Simulation summary

Bi2NiInO6 [Pc]; r2SCAN+U; net magnetic moment μ 0.00 Bohr magnetons per atom
monoclinic Ti₄Co₂AgIn₄ [No. 10]; DFT-r2SCAN; net magnetic moment μ 0.00 Bohr magnetons per atom
monoclinic Ba₂Cu₂PaSe₅ [No. 12]; r2SCAN+rVV10; net magnetic moment μ 0.00 Bohr magnetons per atom
trigonal RbRhIO₆ [No. 149]; DFT-r2SCAN; net magnetic moment μ 0.11 Bohr magnetons per atom
VCr2Co5 [I4/mmm]; DFT-r2SCAN; net magnetic moment μ 0.00 Bohr magnetons per atom
rhombohedral NiSi(BO₃)₂ [No. 148]; r2SCAN+U; net magnetic moment μ 0.20 Bohr magnetons per atom
cubic Sr₂CuTaO₆ [No. 225]; DFT-r2SCAN; net magnetic moment μ 0.00 Bohr magnetons per atom
monoclinic MgPaBr₆ [No. 12]; r2SCAN+rVV10; net magnetic moment μ 0.12 Bohr magnetons per atom
monoclinic Cs₂PuI₄Br₂ [No. 12]; r2SCAN+U; net magnetic moment μ 0.00 Bohr magnetons per atom
monoclinic Fe₃RhAs₄ [No. 6]; DFT-r2SCAN; net magnetic moment μ 0.00 Bohr magnetons per atom
hexagonal Nb₂Fe₃Co [No. 194]; DFT-r2SCAN; net magnetic moment μ 1.48 Bohr magnetons per atom
LiTlOsBr6 [P-31c]; r2SCAN+rVV10; net magnetic moment μ 0.00 Bohr magnetons per atom